First-principles data

With r2SCAN, we obtain for tungsten diffusion via vacancies in Ta$_2$N [P-31m, No. 162] (replacing tantalum, with a tantalum-site vacancy as its partner) (remark: not checked against measurements) a solute–vacancy binding energy (positive = attractive) of 0.24 eV. With HSE06 on r2SCAN+rVV10 geometries, we obtain for (Lu, Ta):Hf$_{0.5}$Zr$_{0.5}$O$_2$, antipolar orthorhombic Pbca, Lu/(all cations) = 6.25%, Ta/(all cations) = 6.25% (σ = 0, single SQS configuration, Hf$_{14}$Zr$_{14}$Lu$_2$Ta$_2$O$_{64}$) (remark: not checked against measurements) a calculated band gap E$_g$ (counting any defect levels) of 5.34 eV. Calculations on the gas-phase reaction ZnCl(OiPr) → ZnCl(OH) + propene with ωB97M-V//PBE0-D3(BJ) (remark: not checked against measurements) yield a one-step enthalpic barrier at 298 K of 249.4 kJ/mol, a Δ‡G (one step, 298 K, 1 bar) of 245 kJ/mol, a Δ‡G (one step, 500 K, 1 bar) of 242 kJ/mol and a Δ‡G (one step, 700 K, 1 bar) of 238 kJ/mol. Calculations on wurtzite AlN co-doped with Mg (12.5% of cation sites) and Mo (4.17% of cation sites) (zero pressure, single Al$_{40}$Mg$_6$Mo$_2$N$_{48}$ SQS realization, uniform (no nucleation or domain walls) switching through the layered hexagonal structure) with LDA (remark: not checked against measurements) yield a polarization switching barrier of 105.2 meV per formula unit, an energy of the switched state relative to the initial state, with the dopant sites unchanged of 3.2 meV per formula unit and a ferroelectric polarization P$_s$ along c, half of the total reversal 2P_s of 126.7 μC/cm2. With ωB97X-D3(BJ), we obtain for gaseous YCl2(OEt)⁺ (doublet, cation of: dichloro(ethoxo)yttrium) a net atomic charge of yttrium in the Hirshfeld scheme of 1.05 e, a Hirshfeld charge per Cl atom of -0.21 e, a Hirshfeld charge of the OEt ligand of 0.36 e, a Hirshfeld N$_α$ − N$_β$ for the Y atom of 0.01, a Hirshfeld N$_α$ − N$_β$ for each Cl atom of 0.01 and a Hirshfeld spin population ρ$_s$(OEt) of 0.96. With ωB97M-V//PBE0-D3(BJ), we obtain for the gas-phase reaction Zr(OEt)4 + H2S → Zr(OEt)3(SH) + EtOH (remark: not checked against measurements) a ΔH(298 K) of reaction of 37.8 kJ/mol, a free energy change ΔG for the reaction at 298 K, 1 bar of 28 kJ/mol, a free energy change ΔG for the reaction at 500 K, 1 bar of 19 kJ/mol and a free energy change ΔG for the reaction at 700 K, 1 bar of 10 kJ/mol. With CCSD(T)//PBE0-D3(BJ), we obtain for the gas-phase reaction Rh(CH2CHCH2)(CO)2 → Rh(CO)2 + CH2CHCH2 (remark: not checked against measurements; the program warned about an electronic state) an enthalpy change for the reaction at 298 K of 340.1 kJ/mol. Calculations on a surface Si atom (bonded to 3 Co and Si, and to N of the adsorbate; 0.1 Å above the adsorbate-free surface's top heavy atom) beside reacted SiH2(NHtBu)2 (split into C8H21N2Si (on Co and Si) and H (on Co and Si)) on bare CoSi2(111), ending in a Si-Co-Si trilayer (coverage 0.91 per nm²) with r2SCAN+rVV10 (remark: other products may be lower) yield a minimum Si–Co bond length of 2.27 Å, a largest bond length d(Si–Co) of 2.31 Å, a d(Si–Si) of 2.61 Å and a length of the Si-N bond to the adsorbed species of 1.96 Å.